Calculated properties

| Compound | Symmetry | System | Functional | Remark | Result | measured |
|---|---|---|---|---|---|---|
| Ni3O4 | Fd-3m | - | r2SCAN | not the ground state; doubtful | average volume per atom 9 Å^3/atom | - |
| RuH3 | R-3c | at 12 GPa | WC | - | magnetization M 0.0 Bohr magnetons per atom | - |
| Ta3GeSn2 | P3m1 | - | PET-OMat-S (machine-learned potential) | - | wavenumber of the lowest-lying optical phonon at the Brillouin zone centre (negative if imaginary) 26.99 cm-1 | - |
| Sb₂SeTe₂ | R3m | - | LDA | - | Voigt–Reuss–Hill shear modulus 30.06 GPa; modulus of elasticity (Hill average) 75.46 GPa; elastic modulus C11 96.05 GPa; elastic modulus C12 26.76 GPa; elastic modulus C13 37.72 GPa | - |
| rock-salt ScN | Fm-3m | - | PBE | - | density 4.246 g/cm3; average distance from each atom to its closest neighbor 2.259 Å; unit-cell edge length a 4.518 Å; d_min(Sc–any atom) 2.259 Å | density = 4.21 g/cm³ (B1), a = 4.501 Å (rock-salt, relaxed) |
| CaHf₂O₆Sr | I4̄2m | - | PBEsol | - | calculated bandgap energy 4.1 eV | - |
| GeInSbTe₄ | I4̄m2 | - | PET-OMat-S (machine-learned potential) | without LO-TO splitting | highest Γ-point phonon frequency 152 cm-1 | - |
| KLaO₆Ti₂ | Amm2 | biaxial ε∥ = +2%, (001) plane | PBEsol | - | average volume per atom 12 Å^3/atom | - |
| natroxalate (CNaO₂) | - | +1% strain along the [010] axis, no transverse cell relaxation | HSE06@PBE | - | calculated lowest direct band-gap energy E_dir 5.228 eV | - |
| AlCu | Pm3̄m | - | PBEsol | - | density 5.776 g/cm3; average distance from each atom to its closest neighbor 2.566 Å; unit-cell edge length a 2.964 Å; mean distance d_avg of the 8 nearest atoms from the Al site 2.566 Å | AlCu (η, C2/m): density = 5.31 g/cm³ |
| Zn3HgSTe3 | Pmm2 | - | PBEsol | - | unit-cell edge length a 4.266 Å; unit-cell parameter b 8.462 Å; c-axis lattice parameter 6.005 Å; density 6.218 g/cm3; average distance from each atom to its closest neighbor 2.500 Å | - |
| hafnium(IV) silicate | Cmmm | - | GW (G0W0@PBE) | - | calculated bandgap energy 3.8 eV | HfSiO4 (amorphous): band gap = 6.0 eV |
| titanium(III) nitride | - | - | PBE | - | average DOS within approximately ±0.2 eV of the Fermi level 0.423 states/eV per atom; Fermi-surface average of vF 7.079 10⁵ m/s; Voigt–Reuss–Hill shear modulus 182.5 GPa; modulus of elasticity (Hill average) 447.7 GPa; elastic modulus C11 568.9 GPa; elastic modulus C12 125.1 GPa | shear modulus = 173 GPa (Brillouin scattering), Young's modulus = 450 GPa (298 K), C11 = 625 GPa (cubic), C12 = 165 GPa (cubic) |
| PdPt₄ | C2/m | biaxial ε∥ = +0.5%, (001) plane | PBEsol | - | maximum distance from Pt to its first-shell neighbors 2.792 Å; strain component in the direction normal to (001) -0.653 % | - |
| zirconium chloride | P2/c | biaxial ε∥ = -1.2%, (001) plane | PBE+D3(BJ) | without LO-TO splitting | highest Γ-point phonon frequency 397 cm-1 | - |
| O₄TiV | I4̄m2 | - | LDA | - | average volume per atom 11 Å^3/atom | - |
| AgIn | P4/mmm | keeping the CuIn lattice | r2SCAN | - | average DOS within approximately ±0.2 eV of the Fermi level 0.290 states/eV per atom; Fermi-surface average of vF 11.96 10⁵ m/s | - |
| Ag₂CoSn | Pm | - | PBEsol | - | density 9.969 g/cm3; average distance from each atom to its closest neighbor 2.643 Å; unit-cell edge length a 4.931 Å; unit-cell parameter b 4.575 Å; c-axis lattice parameter 5.809 Å; β (conventional cell) 90.50 ° | - |
| AlGaP₂ | P4̄m2 | +0.75% [001] uniaxial strain | GFN1-xTB (tight binding) | - | strain energy 0.264 meV per atom; applied uniaxial stress (σ > 0 for tension) 0.524 GPa | - |
| Hf2WMoSi8 | Cmm2 | - | r2SCAN | - | average volume per atom 15 Å^3/atom | - |
| CoNi | R3̄m | - | PBEsol | - | average volume per atom 10 Å^3/atom | - |
| BaGe₃O₉Sn | P6̄c2 | at 8 gigapascals | PBEsol | - | average electron effective mass 0.39 m_0 | - |
| WMoS4 | P-6m2 | +1% biaxial strain in the (0001) plane | LDA | - | directional harmonic mean hole mass ⟨1/mh*⟩⁻¹ 0.631 m_0 | - |
| CaO₂SZr | P4/mmm | - | PBE | - | Voigt–Reuss–Hill shear modulus 61.73 GPa; modulus of elasticity (Hill average) 156.4 GPa; elastic modulus C11 315.9 GPa; elastic modulus C12 74.15 GPa; elastic modulus C13 33.99 GPa | - |